DFT results

| Crystal | Symmetry | Case | Theory | Remark | Result |
|---|---|---|---|---|---|
| tetragonal ordered Mg0.25Hg0.25Zn0.5S | I-42m, tetragonal | Sb_{S}, 1 in 16 | DFT (PBEsol) | doubtful | substitution energy E_sub 2.72 eV |
| orthorhombic Ti2Pd | Fmmm, orthorhombic | - | HSEsol | - | mean density of states in a window of roughly ±0.4 eV centred on EF 0.504 states/eV per atom |
| monoclinic Mg5VO6 | C2/m, monoclinic | N_{O} (site 2 of 2), 1 in 18 | DFT (PBEsol) | doubtful | calculated widest band gap in the vicinity of the Fermi level 2.270 eV |
| Zr3Ni2Si4 | C2/m | neutral Si vacancy (3-fold site), 27-atom cell, from the pure elements | r2SCAN+rVV10 | - | formation energy 2.37 eV |